DFT results

- Sr2Nb5O9 (P4/mmm): DFT (r2SCAN) pressure derivative of the highest mode frequency 8.0 cm-1/GPa, mode Grüneisen parameter γ(ω_max) 2.24, lowest mode Grüneisen parameter γ_i, excluding modes below 50 cm-1 -0.87, bulk modulus B 196 GPa
- CdS (P6₃mc, hexagonal): r²SCAN+rVV10 pressure derivative of the highest mode frequency 6.7 cm-1/GPa, mode Grüneisen parameter γ(ω_max) 1.40, lowest mode Grüneisen parameter γ_i, excluding modes below 50 cm-1 0.8, bulk modulus B 63 GPa [expt.: CdS (wurtzite, P63mc): bulk modulus 62 GPa (298 K)]
- Zr4Rh2N (Fd-3m): DFT (r2SCAN) pressure derivative of the highest mode frequency 4.8 cm-1/GPa, mode Grüneisen parameter γ(ω_max) 1.76, lowest mode Grüneisen parameter γ_i, excluding modes below 50 cm-1 -0.7, bulk modulus B 175 GPa
- Zn4SeS3 (P-43m): DFT (r2SCAN) pressure derivative of the highest mode frequency 6.0 cm-1/GPa, mode Grüneisen parameter γ(ω_max) 1.44, lowest mode Grüneisen parameter γ_i, excluding modes below 50 cm-1 -0.9, bulk modulus B 75 GPa